Q: What does SCAN give for Ga2AlP3 in Imm2 (remark: doubtful: it includes the strain energy of another functional's geometry)?
A: The energy relative to the Cm order with 39% unlike pairs is 0.657 meV/atom.

Q: What does PBE+D3(BJ) give for ordered InSe0.5S0.5 in Cm?
A: The energy relative to the Cm order with 39% unlike pairs is 2.198 meV/atom.